First-principles data

Q: What does rev-vdW-DF2 give for Ti3Ir2Sn3 [P-62m, hexagonal]?
A: The D(E) averaged from about 0.4 eV below to about 0.4 eV above EF is 0.735 states/eV per atom.

Task: estimate the PBEsol result for a neutral vacant In site (6-fold site) in Pd2CuIn4 [R-3m, rhombohedral] (28 atoms per supercell).
Answer: D(E) averaged from about 0.4 eV below to about 0.4 eV above EF 0.452 states/eV per atom

Task: estimate the optB88-vdW result for a Nb-for-vanadium substitution in VNi2Si3 [P-4m2, tetragonal] (1 of 4 replaced).
Answer: D(E) averaged from about 0.4 eV below to about 0.4 eV above EF 0.592 states/eV per atom

Q: What does r2SCAN+D3(BJ) give for La substituting for Hf (next to 3 S and 3 Se) in Hf4S4SeTe3 [P3m1] (1 in 12)?
A: The D(E) averaged from about 0.4 eV below to about 0.4 eV above EF is 0.199 states/eV per atom.

Q: What does PBEsol give for In substituting for Pd in B2 MnPd [Pm-3m] (1 in 16) (remark: not the ground state)?
A: The D(E) averaged from about 0.4 eV below to about 0.4 eV above EF is 0.594 states/eV per atom, the spin polarization P close to the Fermi level is -43.96 %, the net spin magnetisation per cell is 69.27 μB and the maximum atom-resolved spin moment is 3.974 μB.

Task: estimate the r2SCAN+D3(BJ)-ATM result for neutral O at an interstitial site in Hf5TaC2 [P3m1, trigonal] (32 atoms per supercell).
Answer: D(E) averaged from about 0.4 eV below to about 0.4 eV above EF 0.585 states/eV per atom

Task: estimate the LDA result for Co substituting for Ti in TiAu4 [C2/m] (1 in 6).
Answer: D(E) averaged from about 0.4 eV below to about 0.4 eV above EF 0.611 states/eV per atom, spin polarization P close to the Fermi level -19.67 %, net spin magnetisation per cell 2.496 μB and maximum atom-resolved spin moment 1.862 μB

Task: estimate the PBEsol result for Ru2Co4PtGeSi4 [I4mm].
Answer: D(E) averaged from about 0.4 eV below to about 0.4 eV above EF 0.679 states/eV per atom, spin polarization P close to the Fermi level -7.78 %, maximum atom-resolved spin moment 0.627 μB and excess enthalpy over a mechanical mixture of P4mm RuCo2GeSi2 and P4mm RuCo2PtSi2 -23.41 meV atom⁻¹